crystal, space group, case, functional, ionization energy [eV]
GaAl2As3, I-4m2, "(1 0 0) face, 6.0 Å thick layer", PBEsol, 5.26